We ran r2SCAN on HSE06 geometries on interstitial Ge in zinc-blende SiGe (space group F-43m) (an ordered alloy, charge +1, spin 1/2, about Cs symmetry, nucleus: Ge with 4 Si at 2.40 to 2.43 Å, 3.18 Å from the atom with the most spin, mean of 2 alike) (remark: this charge is never the stable one; the isotropic part lacks core polarization) and found that its ⁷³Ge isotropic HF parameter a is -14.0 MHz and its anisotropic ⁷³Ge hyperfine coupling constant b (A∥ = a + 2b) is -0.58 MHz.